r2SCAN + a Boltzmann size-effect model gives CaAg2 (space group #74) (single-crystalline, (011) top surface, I ∥ [100], specularity parameter p = 0 at all surfaces) (remark: not checked against measurements; its bulk resistivity comes from a calculation that missed its lab check) a thin-film resistivity at 295 K and 5 nm thickness of 13.9 uOhm cm, a thin-film resistivity at 295 K and 10 nm thickness of 10.1 uOhm cm and a thin-film resistivity at 295 K and 20 nm thickness of 7.95 uOhm cm.
r2SCAN + a Boltzmann size-effect model predicts that Nb5B6 (space group #65) ((111)-oriented top face, current direction [10-1], single-crystalline, specularity p = 0, a axis shorter than b) (remark: not checked against measurements; its bulk resistivity comes from a calculation that missed its lab check) has a thin-film resistivity at 295 K and 5 nm thickness of 23.0 uOhm cm, a thin-film resistivity at 295 K and 10 nm thickness of 17.8 uOhm cm and a thin-film resistivity at 295 K and 20 nm thickness of 15.0 uOhm cm.
r2SCAN + a Boltzmann size-effect model gives MoCo2B4 (space group #71) (single-crystalline, (010) top surface, I ∥ [100], specularity parameter p = 0 at all surfaces) (remark: not checked against measurements; its bulk resistivity comes from a calculation that missed its lab check) a thin-film resistivity at 295 K and 5 nm thickness of 25.7 uOhm cm, a thin-film resistivity at 295 K and 10 nm thickness of 18.3 uOhm cm and a thin-film resistivity at 295 K and 20 nm thickness of 14.3 uOhm cm.
r2SCAN + a Boltzmann size-effect model predicts that α-WB (space group I41/amd) ((101) top surface, current along [010], single crystal with fully diffuse surfaces) (remark: not checked against measurements; its bulk resistivity comes from a calculation that missed its lab check) has a thin-film resistivity at 295 K and 5 nm thickness of 24.3 uOhm cm, a thin-film resistivity at 295 K and 10 nm thickness of 18.8 uOhm cm and a thin-film resistivity at 295 K and 20 nm thickness of 15.8 uOhm cm.